Q: What does r2SCAN give for an In atom (bonded to 5 O; 2.66 Å from the defect) at interstitial H (charge +1; as a hydroxyl; nearest metals Ga at 2.4 Å, In at 2.6 Å, In at 2.7 Å, In at 2.8 Å and In at 3.1 Å) in amorphous mixed oxide of indium, gallium and zinc in the atomic proportions 2:1:3 (remark: such values missed their lab check, which had only other elements; a learned potential made the glass)?
A: The ¹¹⁵In C_Q is 143 MHz and the quadrupolar asymmetry parameter η_Q is 0.50.

Q: What does LAK on r2SCAN geometries give for an In atom (bonded to 6 O at 2.05 to 2.37 Å) in reduced-density amorphous InGaZnO₄ (ρ = 5.53 g cm⁻³) (defect-free, melt-quenched sample 7) (remark: such values missed their lab check, which had only other elements; a learned potential made the glass)?
A: The ¹¹⁵In C_Q is 242 MHz.

Task: estimate the r2SCAN with semicore states result for an In atom (bonded to 5 O at 2.06 to 2.41 Å) in amorphous In-Ga-Zn oxide (In:Ga:Zn = 10:1:1) (defect-free, quenched sample 2) (remark: such values missed their lab check, which had only other elements; a learned potential made the glass).
Answer: ¹¹⁵In C_Q 183 MHz

Task: estimate the LAK on r2SCAN geometries result for an In atom (bonded to 5 O and 1 H; to 6 O without the defect; 2.25 Å from the defect) at an O vacancy holding two H (charge 0; as two H on metals; the missing O was bonded to 3 In and 1 Zn; nearest metals In at 2.0 Å, In at 2.2 Å, In at 2.3 Å, Zn at 3.1 Å and Ga at 3.6 Å) in amorphous mixed oxide of indium, gallium and zinc in the atomic proportions 2:1:1 (remark: such values missed their lab check, which had only other elements; a learned potential made the glass).
Answer: ¹¹⁵In C_Q 139 MHz

Q: What does LAK on r2SCAN geometries give for an In atom (bonded to 5 O; to 4 O without the defect; 2.53 Å from the defect) at interstitial H (charge -1; as a hydroxyl; nearest metals Zn at 2.4 Å, In at 2.5 Å, In at 2.5 Å, In at 2.6 Å and In at 2.9 Å) in amorphous mixed oxide of indium, gallium and zinc in the atomic proportions 2:3:1 (remark: such values missed their lab check, which had only other elements; a learned potential made the glass; metals trap two of the electrons, and in HSE06 such forms are almost never as stable as charge +1; includes a lasting rearrangement of the glass)?
A: The ¹¹⁵In C_Q is 249 MHz.

Q: What does LAK on r2SCAN geometries give for an In atom (bonded to 5 O; 2.71 Å from the defect) at an O vacancy (charge +2; the missing O was bonded to 4 In; nearest metals In at 2.2 Å, In at 2.4 Å, In at 2.4 Å, In at 2.7 Å and In at 4.0 Å) in glassy In₂O₃ (remark: such values missed their lab check, which had only other elements; a learned potential made the glass)?
A: The ¹¹⁵In C_Q is -200 MHz.

Task: estimate the r2SCAN result for an In atom (bonded to 5 O; to 6 O without the defect; 2.58 Å from the defect) at interstitial H (charge -1; as a hydroxyl; nearest metals Zn at 2.4 Å, In at 2.6 Å, In at 2.6 Å, In at 3.0 Å and In at 3.0 Å) in amorphous mixed oxide of indium, gallium and zinc in the atomic proportions 4:2:3 (remark: such values missed their lab check, which had only other elements; a learned potential made the glass; it may ionize in a larger cell; metals trap two of the electrons, and in HSE06 such forms are almost never as stable as charge +1; includes a lasting rearrangement of the glass).
Answer: ¹¹⁵In C_Q 173 MHz and quadrupolar asymmetry parameter η_Q 0.82

Task: estimate the r2SCAN result for an In atom (bonded to 6 O; to 5 O without the defect; 2.45 Å from the defect) at interstitial H (charge -1; as a hydroxyl; nearest metals Ga at 2.4 Å, In at 2.4 Å, In at 2.7 Å, Ga at 2.9 Å and In at 2.9 Å) in amorphous In-Ga-Zn oxide (In:Ga:Zn = 5:1:3) (remark: such values missed their lab check, which had only other elements; a learned potential made the glass; the structure isn't a minimum in HSE06; metals trap two of the electrons, and in HSE06 such forms are almost never as stable as charge +1; includes a lasting rearrangement of the glass).
Answer: ¹¹⁵In C_Q -129 MHz and quadrupolar asymmetry parameter η_Q 0.74

Task: estimate the HSE06 on r2SCAN geometries result for an In atom (bonded to 6 O; 3.57 Å from the defect) at interstitial H (charge -1; as a hydroxyl; nearest metals In at 2.6 Å, Ga at 2.6 Å, In at 2.8 Å, In at 2.8 Å and In at 3.1 Å) in amorphous In-Ga oxide (In:Ga = 3:1) (remark: such values missed their lab check, which had only other elements; a learned potential made the glass; it may ionize in a larger cell; metals trap two of the electrons, and in HSE06 such forms are almost never as stable as charge +1; includes a lasting rearrangement of the glass).
Answer: ¹¹⁵In C_Q -116 MHz

Q: What does HSE06 on r2SCAN geometries give for an In atom (bonded to 5 O; 3.07 Å from the defect) at interstitial H (charge -1; as a hydroxyl; nearest metals Ga at 2.3 Å, In at 2.5 Å, In at 2.8 Å, In at 3.1 Å and In at 3.4 Å) in a-In-Ga-O (cation ratio In:Ga = 1:1) (remark: such values missed their lab check, which had only other elements; a learned potential made the glass; metals trap two of the electrons, and in HSE06 such forms are almost never as stable as charge +1; includes a lasting rearrangement of the glass)?
A: The ¹¹⁵In C_Q is -346 MHz.

Q: What does HSE06 on r2SCAN geometries give for an In atom (bonded to 6 O at 2.03 to 2.49 Å) in amorphous mixed oxide of indium, gallium and zinc in the atomic proportions 1:2:1 (defect-free, melt-quenched sample 3) (remark: such values missed their lab check, which had only other elements; a learned potential made the glass)?
A: The ¹¹⁵In C_Q is -432 MHz.

Task: estimate the HSE06 on r2SCAN geometries result for an In atom (bonded to 6 O; 3.80 Å from the defect) at an O vacancy holding one H (charge +1; as H on metal; the missing O was bonded to 3 In; nearest metals In at 2.0 Å, In at 2.1 Å, In at 2.8 Å, In at 3.3 Å and In at 3.7 Å) in a-In-Zn-O (cation ratio In:Zn = 2:1) (remark: such values missed their lab check, which had only other elements; a learned potential made the glass).
Answer: ¹¹⁵In C_Q -309 MHz